DFT results

At the HSE06-D3(BJ)//r2SCAN+rVV10 level, the etch step (*O)2SiF(OH) + HF(g) + H2O(g) → (*O)SiF2(OH) + *OH + H2O(g) (HF breaking the Si-O back bond, with H2O as the proton's relay) on amorphous SiO2 surface with an OH density of 4.1 nm⁻² (at a site where one Si atom starts bonded to F at 1.59, O at 1.59, O at 1.61, O at 1.63 Å, 1.45 nm² cell) (remark: not checked against measurements; a better way to the gas may need less; one patch of a glass that a learned potential made; one site of one small amorphous model; the reference surface relaxed to a lower form; the surface is metastable, as it has a lower form) shows a desorption energy of the product molecule of 0.67 eV.
According to HSE06-D3(BJ)//r2SCAN+rVV10, the etch step (*Si)3Si• + Cl2(g) → (*Si)3SiCl + Cl(g) (the dangling bond taking Cl from Cl2) on Si(111), with one H on each top Si atom (1.15 nm² cell) (remark: not checked against measurements; other bonds change too) has a desorption energy E_des of the volatile product of 1.55 eV.